Simulation summary

* Sr3Mg3Al8 (Immm, orthorhombic): r²SCAN (ρλ)_max (worst transport axis) 47.4 ×10⁻¹⁶ Ω m²
* La3IrSn3Ge2 (P-62m): r²SCAN Im ε_inter at ħω = 0.5 eV 47, Im ε_inter at ħω = 0.75 eV 47, Im ε_inter at ħω = 1 eV 32, Im ε_inter at ħω = 1.25 eV 25, Im ε_inter at ħω = 1.5 eV 27, Im ε_inter at ħω = 2 eV 18
* Ba(PF6)2 (P1, triclinic): r2SCAN+rVV10 elastic constant C45 0.3 GPa, elastic constant C46 1.0 GPa, elastic constant C56 0.9 GPa
* Ag2ClF (Cmce, orthorhombic): r2SCAN shifted to the HSE06 gap RI (long-wavelength limit) 1.95, high-frequency relative permittivity 3.81, real refractive index (589 nm) 2.02, long-wavelength birefringence 0.019, double refraction for 589 nm light 0.026, direct absorption edge (α = 1 μm⁻¹) 2.92 eV